Calculated properties

* Pb7BeSn24Te32 [R3m, no. 160]: r²SCAN shear modulus 19 GPa, Young's modulus 46 GPa
* In4AsSe3 [I4/mmm]: r2SCAN+rVV10 shear modulus 28 GPa, Young's modulus 73 GPa
* Fe3Pd4 [C2/m, no. 12]: r²SCAN shear modulus 50 GPa, Young's modulus 137 GPa
* Mn24HfSi7O32F16 [Cm, no. 8]: r2SCAN+U shear modulus 39 GPa, Young's modulus 106 GPa
* Pd7Se2 [P2_1/c, no. 14]: r²SCAN shear modulus 33 GPa, Young's modulus 92 GPa
* α2-Au3Zn: r²SCAN shear modulus 35 GPa, Young's modulus 96 GPa
* Sr4InO5 [I4, no. 79]: r²SCAN shear modulus 46 GPa, Young's modulus 118 GPa
* K3BiTe3 [P213]: r²SCAN shear modulus 7 GPa, Young's modulus 17 GPa
* layered monoclinic germanium disulfide: r2SCAN+rVV10 shear modulus 11 GPa, Young's modulus 27 GPa; vs experiment: GeS2 (amorphous): shear modulus = 8.9 GPa, Young's modulus = 20 GPa
* VW2O6 [P42/mnm]: r²SCAN shear modulus 129 GPa, Young's modulus 332 GPa
* LuFe2 [P6_3/mmc, no. 194]: r²SCAN shear modulus 32 GPa, Young's modulus 87 GPa
* AgIrS2 [R-3m]: r2SCAN+rVV10 shear modulus 27 GPa, Young's modulus 76 GPa
* MgPd7As2 [I4/mmm, no. 139]: r²SCAN shear modulus 46 GPa, Young's modulus 126 GPa
* CdIn2GeAs4 [I-4]: r2SCAN+rVV10 shear modulus 29 GPa, Young's modulus 75 GPa
* MnFe7 [I4/mmm, no. 139]: r²SCAN shear modulus 71 GPa, Young's modulus 185 GPa
* Mn3In2F8 [C2/m, no. 12]: r2SCAN+U+rVV10 shear modulus 7 GPa, Young's modulus 18 GPa
* half-Heusler ZrRuSb: r2SCAN+rVV10 shear modulus 51 GPa, Young's modulus 137 GPa
* SmAgAs2 [Pnma, no. 62]: r²SCAN shear modulus 47 GPa, Young's modulus 120 GPa
* Zr2RhAu3 [P4/mmm, no. 123]: r²SCAN shear modulus 13 GPa, Young's modulus 39 GPa
* Zr5NiGe3 [P6_3/mcm, no. 193]: r²SCAN shear modulus 72 GPa, Young's modulus 183 GPa
* Na3Sr3GaP4 [P6_3mc, no. 186]: r²SCAN shear modulus 26 GPa, Young's modulus 64 GPa
* TbNbRu2 [P4/mmm]: r²SCAN shear modulus 65 GPa, Young's modulus 173 GPa
* CuCd6 [Cmcm, no. 63]: r²SCAN shear modulus 19 GPa, Young's modulus 52 GPa
* PdSnSe [P213]: r²SCAN shear modulus 43 GPa, Young's modulus 111 GPa
* AcMg2Si2 [P4/mmm, no. 123]: r²SCAN shear modulus 51 GPa, Young's modulus 122 GPa
* CdZn2Se3 [Cmc2_1, no. 36]: r2SCAN+rVV10 shear modulus 23 GPa, Young's modulus 61 GPa
* Li16Mn7TiTe8O48 [R3]: r2SCAN+U shear modulus 117 GPa, Young's modulus 281 GPa
* AgMg2InTe4 [I-42m, no. 121]: PBEsol shear modulus 13 GPa, Young's modulus 34 GPa
* Heusler LiIrGa2: r²SCAN shear modulus 44 GPa, Young's modulus 118 GPa
* Th2Mn12P7 [P-6, no. 174]: r²SCAN shear modulus 77 GPa, Young's modulus 182 GPa
* GdNiGa2 [Cmcm, no. 63]: r²SCAN shear modulus 49 GPa, Young's modulus 125 GPa
* hexagonal zirconium monoxide: r²SCAN shear modulus 127 GPa, Young's modulus 317 GPa